* amorphous Ga-Zn oxide (Ga:Zn = 1:5), defect-free, quenched sample 7: LAK ΔSCF on r2SCAN geometries (remark: such values missed their lab check; a learned potential made the glass) change in the average O 1s − Ga 2p binding energy difference relative to crystalline β-Ga<sub>2</sub>O<sub>3</sub> -0.31 eV, change in the average core-level separation E<sub>b</sub>(O 1s) − E<sub>b</sub>(Zn 2p) compared with the ZnO crystal -0.39 eV
* amorphous Ga-Zn oxide (Ga:Zn = 2:1), defect-free, quenched sample 5: r2SCAN ΔSCF (remark: such values missed their lab check; a learned potential made the glass) change in the average O 1s − Ga 2p binding energy difference relative to crystalline β-Ga<sub>2</sub>O<sub>3</sub> -0.07 eV, change in the average core-level separation E<sub>b</sub>(O 1s) − E<sub>b</sub>(Zn 2p) compared with the ZnO crystal -0.11 eV
* amorphous In-Ga-Zn oxide (In:Ga:Zn = 1:3:6), defect-free: LAK ΔSCF on r2SCAN geometries (remark: such values missed their lab check; a learned potential made the glass) change in the mean binding-energy difference O 1s minus Ga 2p relative to crystalline β-Ga<sub>2</sub>O<sub>3</sub>, mean over 8 quenched samples -0.19 eV, change in the average O 1s minus Ga 2p core-level binding-energy separation with respect to crystalline β-Ga<sub>2</sub>O<sub>3</sub>, lowest value among 8 quenched samples -0.27 eV, change in mean BE difference (O 1s minus Ga 2p) relative to crystalline β-Ga<sub>2</sub>O<sub>3</sub>, upper extreme of 8 quenched samples -0.12 eV, sample-to-sample variation (1σ) of the shift in the average O 1s minus Ga 2p binding-energy separation for 8 quenched samples 0.05 eV, change in the average core-level binding-energy difference O 1s minus In 3d from crystalline In<sub>2</sub>O<sub>3</sub>, average of 8 quenched samples 0.23 eV, Δ⟨BE(O 1s) − BE(In 3d)⟩ vs crystalline In<sub>2</sub>O<sub>3</sub>, min over 8 quenched samples 0.05 eV